- fluorite calcium difluoride: r²SCAN+D3 ε_inf 2.20 [lab value: electronic permittivity 2.04]
- nickel tantalate (space group No. 136): PBEsol+U (remark: on the crystal relaxed again in that, with a U of 6.2 eV on Ni) ε_inf 5.66